Calculations on an O atom (bonded to 2 Ga and 1 Zn at 1.84 to 1.92 Å) in am-InGaZnO$_4$ (non-defective cell, melt-quench realization 4) with DFT-r2SCAN (remark: such values missed their lab check; a learned potential made the glass) yield a ¹⁷O QCC (C_Q) of 4.64 MHz and a quadrupolar asymmetry parameter η$_Q$ of 0.30.